First-principles data

TiVO4 (010) surface [Imm2], thickness t = 9.4 Å by HSEsol => ionization potential 5.65 eV
SnGe2Se2Te (010) surface [Cmc2_1], thickness t = 9.1 Å by r²SCAN => ionization potential 4.63 eV
MoSSe [R3m], nanosheet, 4-layer by MS1 (remark: doubtful) => ionization potential 4.67 eV
MgGeN2 [I-42d], (110) surface, 10.0 Å film by revTPSS => ionization potential 5.32 eV
BaPtTeO6 (11-20) surface [P312], thickness t = 7.9 Å by HSE06 (remark: doubtful: the cells may differ in a second way, such as a distortion that only some of them made, so their differences needn't come from the stated change) => ionization potential 6.54 eV
Ca2MgO3 (100) surface [Immm], thickness t = 9.7 Å by GGA-PBEsol => ionization potential 3.82 eV
Cs2NaFeCl6 double perovskite (110) surface [Fm-3m], thickness t = 7.3 Å by r²SCAN+rVV10 => ionization potential 6.69 eV
RhSnTe (100) surface [P2_1/c], thickness t = 11.8 Å by HSE06 => ionization potential 5.08 eV
AlVO4 (110) surface [Cmcm], thickness t = 4.5 Å by GGA-PBEsol => ionization potential 8.22 eV
Cs2ThI6 (0001) surface [P-3m1], thickness t = 13.7 Å by HSE06 => ionization potential 6.55 eV
HfSSe [C2/m], sheet, 5 layers by rVV10 => ionization potential 5.92 eV
AgGaTe2 (11-20) surface [R3m], thickness t = 8.9 Å by rMS-RPBEl => ionization potential 4.97 eV
SrMg2As2 [P-3m1], (11-20) surface, 17.6 Å film by TASK => ionization potential 4.32 eV
double perovskite Ca2MgWO6 (010) surface, thickness t = 11.1 Å by AM05 => ionization potential 5.26 eV
orthorhombic perovskite LaYO3 (100) surface, thickness t = 6.0 Å by HSE06 => ionization potential 6.01 eV
FrCuO [Cmcm], (100) surface, 9.1 Å film by MS0 => ionization potential 2.44 eV
AlNbO4 (001) surface [P2/c], thickness t = 9.7 Å by GGA-PBEsol => ionization potential 6.81 eV
chalcopyrite AgInSe2 [I-42d], (110) surface, 6.4 Å film by SCAN => ionization potential 5.89 eV
Ca4AuSnN2 (110) surface [Amm2], thickness t = 5.7 Å by LDA => ionization potential 2.22 eV
SrPdF6 [R-3m], (11-20) surface, 10.9 Å film by GGA-PBEsol => ionization potential 8.38 eV
HfS2 (001) surface [Fd-3m], thickness t = 12.8 Å by GGA-PBEsol => ionization potential 5.82 eV
SrCaNI (11-20) surface [R-3m], thickness t = 7.7 Å by HSE06 => ionization potential 3.99 eV
ordered AlAs0.25Sb0.75 (11-20) surface [P3m1], thickness t = 8.5 Å by EV93 => ionization potential 4.81 eV
Cd2HgO3 [Imm2], (010) surface, 10.8 Å film by HSE06 => ionization potential 6.34 eV